crystal; space group; functional; shear modulus [GPa]; Young's modulus [GPa]
LiPbI3; R-3; r2SCAN+rVV10; 7; 20
GdNiGa2; Cmmm; DFT (r2SCAN); 57; 145
Pb5Co3Ge; C2/m; DFT (r2SCAN); 36; 92
1T-NbTe2; P-3m1; r2SCAN+rVV10; 25; 60
ZrY2O5; Pnma; DFT (r2SCAN); 104; 263
Ho3Te2; Pnma; DFT (r2SCAN); 39; 99
RuTeSe; P213; DFT (r2SCAN); 90; 221
ZrSnO4; Cmmm; r2SCAN+rVV10; 98; 254